DFT-PBEsol run on Ti3V3MoNi (R-3) finished: mean atomic volume = 14 Å3/atom